First-principles data

crystal, symmetry, case, method, remark, result
AgAu2InSb2, P-4m2, "neutral gold-site vacancy, supercell of 24 atoms", HSEsol, -, average DOS within approximately ±0.4 eV of the Fermi level 0.333 states/eV per atom
CaPt2ZnSi, P4/nmm, "neutral platinum-site vacancy (5-fold site), supercell of 30 atoms", HSE06, -, average DOS within approximately ±0.4 eV of the Fermi level 0.404 states/eV per atom
Mo2Ru5, R-3m, "Au substituting for Ru (site 3 of 3), 20% Au", LAK, -, average DOS within approximately ±0.4 eV of the Fermi level 0.894 states/eV per atom
MgPd4Zn3, P4/mmm, -, r2SCAN+SOC, -, average DOS within approximately ±0.4 eV of the Fermi level 0.249 states/eV per atom
YPdAuAg, I-4m2, "neutral yttrium-on-silver antisite defect, supercell of 32 atoms", optB88-vdW, -, average DOS within approximately ±0.4 eV of the Fermi level 0.489 states/eV per atom
FeCo6P4, P-6m2, "neutral cobalt-site vacancy (4-fold site), supercell of 33 atoms", r²SCAN, not the ground state; doubtful, average DOS within approximately ±0.4 eV of the Fermi level 0.553 states/eV per atom; spin polarization ratio near the Fermi energy -24.63 %; net spin magnetisation per cell 8.512 Bohr magnetons; largest single-site spin moment (m_max) 3.097 Bohr magnetons
Mg3Pt2Au, P4/mmm, "neutral Au vacancy, 54-atom cell", rMS-RPBEl, doubtful, average DOS within approximately ±0.4 eV of the Fermi level 0.250 states/eV per atom
Mg14InBi, P-6m2, "substitutional lithium impurity at the magnesium site (next to 1 Bi, 1 In and 10 Mg), 1 of 42 replaced", GAM, doubtful, average DOS within approximately ±0.4 eV of the Fermi level 0.440 states/eV per atom
Nb6IrNi, Pm-3, "substitutional silver impurity at the iridium site, 1 of 4 replaced", r²SCAN, -, average DOS within approximately ±0.4 eV of the Fermi level 0.920 states/eV per atom
TiTaWAl, F-43m, -, r²SCAN, -, average DOS within approximately ±0.4 eV of the Fermi level 0.546 states/eV per atom
YSc2RhAl3Si2, Amm2, "neutral rhodium-site vacancy, supercell of 36 atoms", LDA, -, average DOS within approximately ±0.4 eV of the Fermi level 0.411 states/eV per atom
Y4CuIn, P21/m, -, rev-vdW-DF2, -, average DOS within approximately ±0.4 eV of the Fermi level 1.063 states/eV per atom
Y2MnGa3, P63/mmc, -, HSE06, -, average DOS within approximately ±0.4 eV of the Fermi level 0.439 states/eV per atom; spin polarization ratio near the Fermi energy 16.56 %; largest single-site spin moment (m_max) 4.205 Bohr magnetons
TaNbW6, Cmmm, "neutral carbon interstitial, supercell of 32 atoms", PBEsol, -, average DOS within approximately ±0.4 eV of the Fermi level 0.427 states/eV per atom
Zr2O, P-31m, "neutral interstitial oxygen, supercell of 27 atoms", HSE06, -, average DOS within approximately ±0.4 eV of the Fermi level 0.273 states/eV per atom
Ti2PdZn, F-43m, "substitutional scandium impurity at the titanium site (next to 4 Pd and 4 Ti), 1 of 16 replaced", HSE12s, -, average DOS within approximately ±0.4 eV of the Fermi level 0.502 states/eV per atom; spin polarization ratio near the Fermi energy 11.69 %; net spin magnetisation per cell 20.53 Bohr magnetons; largest single-site spin moment (m_max) 1.493 Bohr magnetons
PdAu2Zn5, C2/m, -, r²SCAN, -, average DOS within approximately ±0.4 eV of the Fermi level 0.222 states/eV per atom
Ba6NiCu, P-31c, -, r2SCAN+rVV10, -, average DOS within approximately ±0.4 eV of the Fermi level 0.926 states/eV per atom
CsCl-type cobalt aluminide, -, "substitutional tungsten impurity at the aluminum site, 1 of 16 replaced", PBEsol, -, average DOS within approximately ±0.4 eV of the Fermi level 0.595 states/eV per atom; spin polarization ratio near the Fermi energy 16.06 %; net spin magnetisation per cell 2.992 Bohr magnetons; largest single-site spin moment (m_max) 0.231 Bohr magnetons
La3Y3ScSe8, R-3m, -, PBEsol, -, average DOS within approximately ±0.4 eV of the Fermi level 0.500 states/eV per atom
CaPt3Al2, P6/mmm, "substitutional scandium impurity at the calcium site, doped with 16.7% scandium", r²SCAN, -, average DOS within approximately ±0.4 eV of the Fermi level 0.298 states/eV per atom
NbMo5Ir2, P-4m2, "neutral niobium-site vacancy, supercell of 32 atoms", HSE06, -, average DOS within approximately ±0.4 eV of the Fermi level 0.778 states/eV per atom
L12 Pt3Sn, Pm-3m, -, LDA, -, average DOS within approximately ±0.4 eV of the Fermi level 0.336 states/eV per atom
Nb2W3MoC6, Pmm2, "P substituting for C (site 4 of 6), 16.7% P", LDA, -, average DOS within approximately ±0.4 eV of the Fermi level 0.354 states/eV per atom
TiNbSi2As2, P4mm, "Mn substituting for Ti, 1 in 4", HSE06, -, average DOS within approximately ±0.4 eV of the Fermi level 0.251 states/eV per atom; spin polarization ratio near the Fermi energy 4.74 %; net spin magnetisation per cell 3.031 Bohr magnetons; largest single-site spin moment (m_max) 3.783 Bohr magnetons
La6BiSb3Te2, P-1, "substitutional barium impurity at the lanthanum site (next to 1 Bi, 3 Sb and 2 Te), 1 of 18 replaced", HSE06, -, average DOS within approximately ±0.4 eV of the Fermi level 0.289 states/eV per atom
Sc3NiZn2, C2/m, "substitutional platinum impurity at the nickel site, 1 of 4 replaced", HSE06, -, average DOS within approximately ±0.4 eV of the Fermi level 0.508 states/eV per atom
LaScP, I4/mmm, -, optB88-vdW, -, average DOS within approximately ±0.4 eV of the Fermi level 1.186 states/eV per atom
Pd2Si (palladium silicide), P31m, "substitutional rhodium impurity at the palladium site (4-fold site), 1 of 18 replaced", HSE12, -, average DOS within approximately ±0.4 eV of the Fermi level 0.195 states/eV per atom
Zr3GaC2, P63/mmc, "neutral zirconium-on-gallium antisite defect, supercell of 36 atoms", PBEsol, -, average DOS within approximately ±0.4 eV of the Fermi level 0.322 states/eV per atom
HfAuIn, P-6m2, "substitutional silver impurity at the gold site, 1 of 12 replaced", r²SCAN, doubtful, average DOS within approximately ±0.4 eV of the Fermi level 0.447 states/eV per atom
InAuAs2, P-1, -, PBEsol, -, average DOS within approximately ±0.4 eV of the Fermi level 0.244 states/eV per atom